Calculated properties

gas-phase dissociation Ir(CO)(PMe3) → Ir(PMe3) + CO by CCSD(T)//ωB97X-D3(BJ) (remark: not checked against measurements) -> bond dissociation energy at 0 K 2.21 eV
amorphous In-Ga oxide (In:Ga = 2:1), O atom (bonded to 4 In; 3.05 Å from the defect) at interstitial H (charge -1; as a hydroxyl; nearest metals In at 2.6 Å, In at 2.6 Å, Ga at 2.8 Å, Ga at 2.9 Å and In at 2.9 Å) by r2SCAN meta-GGA (remark: such values missed their lab check; a learned potential made the glass; it may ionize in a larger cell; metals trap two of the electrons, and in HSE06 such forms are almost never as stable as charge +1; includes a lasting rearrangement of the glass) -> oxygen-17 quadrupolar coupling C_Q 1.87 MHz, η_Q 0.43